DFT results

Compound, Symmetry, Theory, Unscreened Drude ħω_p [eV], Minimum unscreened ħω_p over polarizations [eV], Lowest plasmon energy [eV], Solar absorptivity of the opaque material [%], T_vis of a 10 nm film [%], Width of the hyperbolic frequency range [eV]
V3MoGa2C2, #156, r2SCAN, 3.83, 1.84, 18.85, 47, 23, 0.00